DFT results

| Compound | Space group | Functional | D_calc [g cm⁻³] | Energy above the convex hull of competing phases [meV atom⁻¹] | E_coh per atom [eV/atom] |
|---|---|---|---|---|---|
| InHSeS | Cmc21 | r2SCAN+rVV10 | 4.47 | 4 | 3.19 |